Computed values

According to DFT-HSE06, C9H20O4S2 in No. 2 has a calculated band gap of 7.25 eV. According to r2SCAN+rVV10, NaGaPo2 in No. 140 has a calculated band gap of 0.00 eV. At the DFT-HSE06 level, BaCuO2 in P3121 shows a calculated band gap of 1.68 eV. At the DFT-r2SCAN level, K2Pb(SeO3)2 in R-3m shows a calculated band gap of 3.64 eV. At the DFT-r2SCAN level, Na3La2TiS6 in No. 12 shows a calculated band gap of 0.72 eV. According to DFT-HSE06, Ga2(HPO3)3 in P63/m has a calculated band gap of 7.54 eV. At the DFT-HSE06 level, C22H20N2O18U2 in No. 2 shows a calculated band gap of 3.30 eV. At the DFT-HSE06 level, C6H10GdN3O11P2 in No. 15 shows a calculated band gap of 4.92 eV. According to DFT-HSE06, AcIrF7 in No. 4 has a calculated band gap of 2.22 eV. At the DFT-HSE06 level, C6H5AgN2O2S in No. 14 shows a calculated band gap of 3.53 eV. According to DFT-HSE06, Na4TlRh3O8 in No. 166 has a calculated band gap of 2.94 eV. At the DFT-HSE06 level, Li2Ba3V2O7Cl4 in C2/m shows a calculated band gap of 4.54 eV. According to DFT-HSE06, SrMnInBr5 in No. 15 has a calculated band gap of 4.24 eV. At the DFT-HSE06 level, NH4LuP2O7 in No. 14 shows a calculated band gap of 6.96 eV. At the r2SCAN+rVV10 level, CsRbTl2Te2 in No. 164 shows a calculated band gap of 1.57 eV. At the DFT-HSE06 level, Tl3Sm2TbS6 in C2/m (remark: 4f levels left out) shows a calculated band gap of 2.21 eV.